DFT-r2SCAN run on monoclinic Au3SnBi (No. 14) finished: heat of formation = 0.00 eV per atom
r2SCAN+rVV10 run on rhombohedral RbPaAs2 (No. 166) finished: heat of formation = -0.98 eV per atom
DFT-r2SCAN run on cubic MgAgSn (No. 216) finished: heat of formation = -0.15 eV per atom
DFT-r2SCAN run on cubic NiMnTe (No. 216) finished: heat of formation = -0.33 eV per atom